triclinic In6As5Sb (space group P-1), neutral In_As (site 2 of 3), 24-atom cell
functional: r²SCAN
D(E) averaged from about 0.4 eV below to about 0.4 eV above EF: 0.388 states/eV per atom

orthorhombic germanium monoxide (GeO) (space group Pmn2_1), sheet, 4 layers
functional: HISS
E_vac − E_CBM: 3.29 eV